Computed values

We ran DFT-LDA on Cu₂PbSnS₅ [P3m1] and found that its density of states within about 0.2 eV of the Fermi level is 0.632 states/eV per atom.